r²SCAN run on HfZrPd2Au4 [P2/c], (010) surface finished: surface energy = 1.43 J/m²
r²SCAN run on NbAs [P4/nmm], (001) surface finished: surface energy = 0.38 J/m²
r2SCAN+rVV10 run on rhombohedral Na3(OH)Te [R3m, No. 160], (12-32) surface finished: surface energy = 0.47 J/m²
r²SCAN run on hexagonal Mn2GeC [P6_3/mmc, No. 194], (20-21) surface finished: surface energy = 1.43 J/m²
r²SCAN run on cubic YB6 [Pm-3m, No. 221], (111) surface finished: surface energy = 1.42 J/m²
r²SCAN run on tetragonal FeGa4 [P4/mmm, No. 123], (001) surface finished: surface energy = 0.80 J/m²
r²SCAN run on trigonal Li2Zr3Ta2C4N2 [P-3m1, No. 164], (0001) surface finished: surface energy = 0.38 J/m²
r²SCAN run on tetragonal Y2Pd [I4/mcm, No. 140], (101) surface finished: surface energy = 1.02 J/m²
r2SCAN+rVV10 run on rhombohedral CsLa2YTe4 [R-3m, No. 166], (01-15) surface finished: surface energy = 0.55 J/m²
r²SCAN run on FeAl [Imma], (103) surface finished: surface energy = 1.96 J/m²
r2SCAN+rVV10 run on triclinic Li3AgZn2In2Al2S10 [P1, No. 1], (100) surface finished: surface energy = 0.69 J/m²
r²SCAN run on tetragonal ZrTiGe [P4/nmm, No. 129], (112) surface finished: surface energy = 2.02 J/m²
r²SCAN run on rhombohedral Y2ON [R-3m, No. 166], (0001) surface finished: surface energy = 1.38 J/m²
r²SCAN run on hexagonal Ta2S3 [P6_3/mmc, No. 194], (0001) surface finished: surface energy = 0.04 J/m²
r2SCAN+rVV10 run on orthorhombic BaHgSe2 [Pmc2_1, No. 26], (110) surface finished: surface energy = 0.58 J/m²
PBEsol run on Y4GaZrS4 [I4/m], (110) surface finished: surface energy = 1.00 J/m²
r²SCAN run on hexagonal ScFe3Si2 [P6/mmm, No. 191], (11-20) surface finished: surface energy = 2.21 J/m²
r²SCAN run on tetragonal ZrAs2 [I4/mcm, No. 140], (110) surface finished: surface energy = 1.18 J/m²
r²SCAN run on hexagonal Ag5Al6O12 [P-62m, No. 189], (11-20) surface finished: surface energy = 1.03 J/m²
r²SCAN run on Fe3Co [P4/mmm], (100) surface finished: surface energy = 2.66 J/m²
r²SCAN run on orthorhombic Fe2CoSn [Cmcm, No. 63], (100) surface finished: surface energy = 1.35 J/m²
r2SCAN+rVV10 run on rhombohedral CaMgSeS [R3m, No. 160], (10-14) surface finished: surface energy = 0.56 J/m²
r²SCAN run on trigonal Pt7IrO15F [P3_2, No. 145], (10-10) surface finished: surface energy = 1.72 J/m²
r²SCAN run on hexagonal Th5Si4 [P6/mmm, No. 191], (21-31) surface finished: surface energy = 1.33 J/m²
r2SCAN+rVV10 run on monoclinic La4In2Se7 [P2_1/m, No. 11], (001) surface finished: surface energy = 0.12 J/m²
r²SCAN run on monoclinic Sr6Sn2O [P2_1/c, No. 14], (10-1) surface finished: surface energy = 0.51 J/m²
r2SCAN+rVV10 run on Ti5Ru10Sn2Si3 [C2/m], (42-1) surface finished: surface energy = 2.74 J/m²
r²SCAN run on tetragonal Ta2FeRu3Al2 [P-4m2, No. 115], (113) surface, treated as non-magnetic finished: surface energy = 3.23 J/m²
r²SCAN run on Ti6Ru6OsAl [C2/m], (110) surface finished: surface energy = 3.11 J/m²
r2SCAN+rVV10 run on orthorhombic Y3InS [Pnma, No. 62], (103) surface finished: surface energy = 1.21 J/m²
r2SCAN+rVV10 run on triclinic Rb4Ag2H3I4F5 [P1, No. 1], (011) surface finished: surface energy = 0.22 J/m²
PBEsol run on orthorhombic La3BC2N [Cmcm, No. 63], (010) surface finished: surface energy = 0.79 J/m²